Computed values

We ran r2SCAN+rVV10 on an MFM capacitor of tetragonal (P4mm) PbTiO3 (001) with its VN(001) top and bottom electrodes shorted (17 cation planes thick, ending in PbO, rock-salt VN strained to fit the film, abrupt single-domain model, planes counted from the interface that the polarization points away from) (remark: not checked against measurements; the electrode is strained by up to 5.3%) and found that its density of states at the Fermi level in cation plane 13 is 0.0028 per eV per cation, its density of states at the Fermi level in cation plane 14 is 0.24 per eV per cation, its density of states at the Fermi level in cation plane 15 is 0.018 per eV per cation, its density of states at the Fermi level in cation plane 16 is 0.49 per eV per cation and its density of states at the Fermi level in cation plane 17 is 0.37 per eV per cation.
When a slab model of the tetragonal HfO2 (110) surface (P42/nmc, free-standing, 6 cation layers) (top and bottom surfaces each with 2 HCl added per 26 Å², Miller indices of the 3.6 × 3.6 × 5.2 Å cell) is calculated with r2SCAN+rVV10 (remark: not checked against measurements; it may have no barrier to the lower form; only metastable), the mean bond length of Cl bound to 1 cation (at the surface) is 2.46 Å, the mean Bader charge of Cl bound to 1 cation (at the surface) is -0.66 e, the mean bond length of O bound to 4 cations (at the surface) is 2.20 Å, the mean Bader charge of O bound to 4 cations (at the surface) is -1.33 e, the mean bond length of OH bound to 2 cations (at the surface) is 2.11 Å and the mean Bader charge of OH bound to 2 cations (at the surface) is -0.66 e.
When a Zn atom (bonded to 5 O; 3.87 Å from the defect) at an O vacancy (charge +2; the missing O was bonded to 2 In, 1 Ga and 1 Zn; nearest metals Zn at 2.5 Å, In at 2.5 Å, Ga at 2.7 Å, In at 2.8 Å and Zn at 3.1 Å) in amorphous InGaZnO4 is calculated with r²SCAN (remark: not checked against measurements; a learned potential made the glass; without the cell's charged background, about 0.2 eV higher per unit of positive charge; with the core hole its sign may differ), the initial-state Zn 1s binding-energy shift (relative to its element's mean in the defect-free film) is 0.14 eV and the initial-state Zn 1s binding-energy shift (relative to the same atom without the defect) is 0.29 eV.
We ran B2GP-PLYP-D3(BJ)//ωB97X-D3(BJ) on the gas-phase dissociative ionization e⁻ + WOCl4(OMe2) → WOCl3(OMe2)⁺ + Cl + 2 e⁻ (remark: not checked against measurements) and found that its thermochemical threshold energy at 0 K is 10.18 eV.